{"formula": "Ca5SnSe6", "sg": "C2/m", "case": "at 300 K", "xc": "r²SCAN+rVV10", "a-axis κph within one 100 nm crystallite [W/m·K]": 3.1, "b-axis κph within one 100 nm crystallite [W/m·K]": 2.7, "lattice thermal conductivity κL of an individual 100 nm crystallite along the c axis [W/m·K]": 3.1}
{"formula": "Cu2HgSnTe2S2", "sg": "C2", "case": "T = 300 K", "xc": "r²SCAN+rVV10", "a-axis κph within one 100 nm crystallite [W/m·K]": 0.84, "b-axis κph within one 100 nm crystallite [W/m·K]": 1.1, "lattice thermal conductivity κL of an individual 100 nm crystallite along the c axis [W/m·K]": 1.1}
{"formula": "VMoO5", "sg": "Cm", "case": "T = 300 K", "xc": "r²SCAN+U", "a-axis κph within one 100 nm crystallite [W/m·K]": 3.4, "b-axis κph within one 100 nm crystallite [W/m·K]": 9.2, "lattice thermal conductivity κL of an individual 100 nm crystallite along the c axis [W/m·K]": 3.6}
{"formula": "Co3MnO8", "sg": "R-3m", "case": "T = 600 K", "xc": "r²SCAN+U+rVV10", "a-axis κph within one 100 nm crystallite [W/m·K]": 44, "b-axis κph within one 100 nm crystallite [W/m·K]": 44, "lattice thermal conductivity κL of an individual 100 nm crystallite along the c axis [W/m·K]": 1.4}